First-principles data

AMSET (on r²SCAN's bands) gives Ba₃Sc₂O₅Cl₂ (I4/mmm, no. 139) an electron mobility in the photodiode of 26.9 cm2/V·s and a μp in the photodiode of 3.5 cm2/V·s.
AMSET (on HSE06's bands) gives SrSn₃Se₄ (Pm, no. 6) an electron mobility in the photodiode of 106.4 cm2/V·s and a μp in the photodiode of 88.1 cm2/V·s.
AMSET (on r²SCAN's bands) predicts that Al2Se2S (Imm2) has an electron mobility in the photodiode of 86.3 cm2/V·s and a μp in the photodiode of 13.3 cm2/V·s.
AMSET (on HSE06's bands) predicts that CuGa2AsS2 (I-4m2) (wavelength: 355, thickness: 2000, diameter: 50, bias: 3, gap: HSE06, bands: hse06) has an electron mobility in the photodiode of 845.5 cm2/V·s and a μp in the photodiode of 119.9 cm2/V·s.
AMSET (on r²SCAN's bands) gives CsPaO₃ (Pm3̄m, no. 221) (wavelength: 266, thickness: 1000, diameter: 30, bias: 2, gap: G0W0, bands: semilocal) an electron mobility in the photodiode of 2.0 cm2/V·s and a μp in the photodiode of 64.1 cm2/V·s.
AMSET (on r²SCAN's bands) gives YInSe₃ (Pnma, no. 62) (wavelength: 670, thickness: 2000, diameter: 20, bias: 3, gap: HSE06, bands: semilocal, shift: 0.5) (remark: with an input set by hand) an electron mobility in the photodiode of 51.8 cm2/V·s and a μp in the photodiode of 7.6 cm2/V·s.
AMSET (on r²SCAN's bands) predicts that mercury indium sulfide thiospinel has an electron mobility in the photodiode of 416.0 cm2/V·s and a μp in the photodiode of 8.8 cm2/V·s.
AMSET (on HSE06's bands) predicts that Tl₂Cu₂SnTe₄ (Fmm2, no. 42) (wavelength: 630, thickness: 500, diameter: 5, bias: 0, gap: HSE06, bands: hse06) has an electron mobility in the photodiode of 118.4 cm2/V·s and a μp in the photodiode of 32.8 cm2/V·s.
AMSET (on r²SCAN's bands) predicts that SnGeS₃ (P2₁/c, no. 14) has an electron mobility in the photodiode of 8.1 cm2/V·s and a μp in the photodiode of 13.8 cm2/V·s.
AMSET (on HSE06's bands) predicts that SrP₂ (P2₁/c, no. 14) has an electron mobility in the photodiode of 47.9 cm2/V·s and a μp in the photodiode of 19.4 cm2/V·s.
AMSET (on r²SCAN's bands) predicts that Sr₅NbN₅ (Pbcm, no. 57) has an electron mobility in the photodiode of 55.9 cm2/V·s and a μp in the photodiode of 1.6 cm2/V·s.
AMSET (on r²SCAN's bands) predicts that K4Bi2O5 (P-1) has an electron mobility in the photodiode of 2.2 cm2/V·s and a μp in the photodiode of 0.3 cm2/V·s.